[r²SCAN+rVV10] RbTl2In2 intermetallic (space group I4/mmm): mass per unit volume = 7.44 g/cm³, formation energy with respect to competing phases = 7 meV atom⁻¹, E_coh = 2.32 eV per atom, N(E_F) = 0.41 per eV per atom
[r2SCAN] AuSb2 (space group C2/c), (100) surface, slab: large: r²SCAN adsorption energy of COOH = -0.60 eV, r²SCAN adsorption energy of HCOO = -1.01 eV, r2SCAN adsorption energy difference (COOH minus HCOO) = 0.406 eV
[r²SCAN+rVV10] NiBi3 intermetallic (space group Pnma), (103) facet, spin-paired calculation: surface energy per unit area = 0.36 J/m²
[r²SCAN+U] SrW4O12 (strontium tungsten oxide) (space group Im-3m): mass per unit volume = 7.41 g/cm³, formation energy with respect to competing phases = 32 meV atom⁻¹, N(E_F) = 0.17 per eV per atom
[r²SCAN+rVV10] SnH3CPO3 (space group P21/c): G-modulus = 12 GPa, Young's modulus = 29 GPa
[r2SCAN] Hf4C3 (space group C2/c): K_0 = 192 GPa
[r2SCAN] Fe8Co2Ge (space group C2/m): G-modulus = 92 GPa, Young's modulus = 235 GPa
[the RPA on formation and cohesion (on r²SCAN's orbitals)] ScZr2Ni (space group Cmcm): E_coh (RPA) = 5.23 eV per atom
[r²SCAN+rVV10] InSbTe4 (space group Cmc21): net spin moment = 0.00 μB/atom
[r2SCAN] ScFe6Ga6 intermetallic (space group Immm): elongation of the equilibrium crystal shape = 1.017, Wulff shape flatness = 1, dominant facet family's share of the equilibrium crystal shape (ECS) area = 22 %, area-weighted mean surface energy from the Wulff construction = 1.79 J/m², formation energy of a 5-nanometer particle = -0.080 eV per atom, Wulff crystal sphericity = 0.95
[r2SCAN] YFe10Si2 (space group C2/m): calculated energy band gap = 0.00 eV
[r2SCAN] AgZn15O12S4 (space group Cm): heat of formation = -1.30 eV per atom
[r2SCAN] Fe5In3Si2 (iron indium silicide) (space group Cmcm): mass per unit volume = 7.38 g/cm³, formation energy with respect to competing phases = 162 meV atom⁻¹, E_coh = 3.98 eV per atom, N(E_F) = 0.41 per eV per atom
[r²SCAN+rVV10] Y2AgSe (yttrium silver selenide) (space group Cmcm): net spin moment = 0.00 μB/atom
[r²SCAN+rVV10] kesterite Cu2ZnSiTe4, neutral V_Si: change in net magnetic moment per vacancy = 0.00 μ_B
[r2SCAN] NbRh (space group P4/mmm): Fermi velocity (RMS average) = 6.72 10⁵ m/s, plasma frequency along the a axis = 7.62 eV, Drude plasma frequency for E ∥ b = 7.62 eV, intraband plasma frequency for c-axis polarisation = 7.81 eV
[r²SCAN0] wolframite-type magnesium tungsten oxide: net spin moment = 0.00 μB/atom
[r2SCAN] 8H-zinc sulphide (21-30) surface (space group P63mc): surface energy per unit area = 0.62 J/m²
[r2SCAN] WFe2 (space group P63/mmc), element: Fe: range of ⁵⁷Fe Mössbauer isomer shifts across sites = 0.00 mm/s, ⁵⁷Fe quadrupole splitting = 0.79 mm/s
[r2SCAN] Pb15CrTe16 (lead chromium telluride) (space group Im-3m), (100) facet: surface energy per unit area = 0.22 J/m²
[r2SCAN] SrAuAs (strontium gold arsenide) (space group P63/mmc), (10-13) facet: E_vac − E_F = 2.80 eV
[r2SCAN] ScFeCo2 (space group R-3m), (10-11) surface: E_vac − E_F = 3.34 eV
[r²SCAN+rVV10] HoRuGa3 (space group Pm-3m): G-modulus = 69 GPa, Young's modulus = 176 GPa
[r²SCAN+rVV10 with independent particles and G0W0's gap, at 589 nm] Re3Se4Cl (space group P-1), gap: G0W0, wavelength: 589, thickness: 500: n at 589 nm (for ħω < direct E_g) = 4.03, birefringence Δn at 589 nm for a photon energy below the direct gap = 0.754